BiSbSeTe₂, two-dimensional (2D) nanosheet
functional: HSE03
remark: doubtful
valence band maximum below the vacuum level: 5.3 eV

GaInSe₂ in P3̄m1, (0001) biaxial strain, ε = +1.2%
functional: PBE+D3(BJ)
remark: doubtful: the gap is so narrow that the bands may be inverted
CBM effective mass: 0.06 mₑ